Simulation summary

According to r2SCAN, a neutral Mg-on-Zn antisite defect (8-fold site) in BaMg6Zn4 (#187) (33-atom supercell) has a mean radial shift ⟨Δr⟩ of the defect's first neighbours (negative if inward) of 0.116 Å and a max. displacement of host atoms of 0.136 Å.
According to r2SCAN, a neutral Ga monovacancy in Ag2Ga2STe3 (#5) (32-atom supercell) has a mean radial shift ⟨Δr⟩ of the defect's first neighbours (negative if inward) of -0.146 Å and a max. displacement of host atoms of 0.300 Å.
At the r2SCAN level, a neutral Ge-on-Ti antisite defect in TiRuGe (#62) (24-atom supercell) shows a mean radial shift ⟨Δr⟩ of the defect's first neighbours (negative if inward) of -0.011 Å and a max. displacement of host atoms of 0.266 Å.
At the r2SCAN level, a neutral Pt-on-Te antisite in Pt2BiTe3 (P-3m1) (36-atom cell) shows a mean radial shift ⟨Δr⟩ of the defect's first neighbours (negative if inward) of -0.043 Å and a max. displacement of host atoms of 0.643 Å.
At the r2SCAN level, a neutral Hf monovacancy in HfPdGe (#186) (36-atom supercell) shows a mean radial shift ⟨Δr⟩ of the defect's first neighbours (negative if inward) of -0.037 Å and a max. displacement of host atoms of 0.188 Å.
At the r2SCAN level, a neutral In-on-Y antisite defect in Y3In3ZrTe8 (#166) (30-atom supercell) shows a mean radial shift ⟨Δr⟩ of the defect's first neighbours (negative if inward) of -0.012 Å and a max. displacement of host atoms of 0.096 Å.
According to r2SCAN, a neutral Pd-on-Y antisite defect in YScPd2 (#225) (32-atom supercell) has a mean radial shift ⟨Δr⟩ of the defect's first neighbours (negative if inward) of 0.040 Å and a max. displacement of host atoms of 0.263 Å.
At the r2SCAN level, a neutral Cd-on-Sn antisite in Mg3CdSn2O8 (Imm2) (28-atom cell) shows a mean radial shift ⟨Δr⟩ of the defect's first neighbours (negative if inward) of 0.106 Å and a max. displacement of host atoms of 0.135 Å.
At the PBEsol level, a neutral Sb monovacancy (site 2 of 2) in MnPd12Sb3 (#123) (32-atom supercell) shows a mean radial shift ⟨Δr⟩ of the defect's first neighbours (negative if inward) of -0.034 Å and a max. displacement of host atoms of 0.135 Å.
According to r2SCAN, a neutral Co-on-Sc antisite defect in ScZrCoGe2 (#12) (30-atom supercell) has a mean radial shift ⟨Δr⟩ of the defect's first neighbours (negative if inward) of -0.027 Å and a max. displacement of host atoms of 0.089 Å.
According to r2SCAN, a neutral O monovacancy (next to 1 Ge) in Ba2FeGe2O7 (#113) (48-atom supercell) has a mean radial shift ⟨Δr⟩ of the defect's first neighbours (negative if inward) of -0.198 Å and a max. displacement of host atoms of 0.203 Å.
At the r2SCAN level, a neutral La-on-Mg antisite defect in MgLa2Cu3Zn4 (#115) (40-atom supercell) shows a mean radial shift ⟨Δr⟩ of the defect's first neighbours (negative if inward) of 0.179 Å and a max. displacement of host atoms of 0.253 Å.
At the r2SCAN level, a neutral Al vacancy (site 3 of 3) in Ba2MgGa3Al4 (P-4m2) (30-atom cell) shows a mean radial shift ⟨Δr⟩ of the defect's first neighbours (negative if inward) of -0.141 Å and a max. displacement of host atoms of 0.556 Å.
At the r2SCAN level, a neutral Zn-on-Rh antisite defect in RhZn7 (#225) (32-atom supercell) shows a mean radial shift ⟨Δr⟩ of the defect's first neighbours (negative if inward) of 0.009 Å and a max. displacement of host atoms of 0.017 Å.
At the PBEsol level, a neutral Co monovacancy (site 6 of 7) in V3Co13 (#38) (32-atom supercell) (remark: doubtful) shows a mean radial shift ⟨Δr⟩ of the defect's first neighbours (negative if inward) of -0.044 Å and a max. displacement of host atoms of 0.154 Å.
According to r2SCAN, a neutral O monovacancy in Ir2InO6 (#162) (27-atom supercell) has a mean radial shift ⟨Δr⟩ of the defect's first neighbours (negative if inward) of -0.358 Å and a max. displacement of host atoms of 0.786 Å.
At the PBEsol level, a neutral Co monovacancy (site 5 of 6) in Co6NiGe4 (#156) (33-atom supercell) shows a mean radial shift ⟨Δr⟩ of the defect's first neighbours (negative if inward) of -0.073 Å and a max. displacement of host atoms of 0.206 Å.
At the r2SCAN level, a neutral Ti-on-Sr antisite defect (site 2 of 2) in Sr3NbTi2O9 (#164) (30-atom supercell) shows a mean radial shift ⟨Δr⟩ of the defect's first neighbours (negative if inward) of 0.002 Å and a max. displacement of host atoms of 0.183 Å.
At the r2SCAN level, a neutral Co-on-Ag antisite in NbCo4Ag (F-43m) (24-atom cell) shows a mean radial shift ⟨Δr⟩ of the defect's first neighbours (negative if inward) of -0.040 Å and a max. displacement of host atoms of 0.069 Å.
According to r2SCAN+D3(BJ), a neutral S monovacancy (site 3 of 5) in Hf3ZrS5Te3 (#6) (24-atom supercell) has a mean radial shift ⟨Δr⟩ of the defect's first neighbours (negative if inward) of 0.097 Å and a max. displacement of host atoms of 0.122 Å.
At the r2SCAN level, a neutral La monovacancy (7-fold site) in La5Sn3Br (#193) (36-atom supercell) shows a mean radial shift ⟨Δr⟩ of the defect's first neighbours (negative if inward) of 0.105 Å and a max. displacement of host atoms of 0.244 Å.
According to r2SCAN, a neutral Ag monovacancy in TiAgAl2 (#119) (36-atom supercell) has a mean radial shift ⟨Δr⟩ of the defect's first neighbours (negative if inward) of -0.013 Å and a max. displacement of host atoms of 0.138 Å.
According to PBEsol, a neutral Co-on-Zn antisite in TiRhCoZn (F-43m) (32-atom cell) has a mean radial shift ⟨Δr⟩ of the defect's first neighbours (negative if inward) of -0.013 Å and a max. displacement of host atoms of 0.024 Å.
According to r2SCAN, a neutral Nb-on-Ni antisite defect in C14 Nb2Ni3Si (36-atom supercell) has a mean radial shift ⟨Δr⟩ of the defect's first neighbours (negative if inward) of 0.064 Å and a max. displacement of host atoms of 0.143 Å.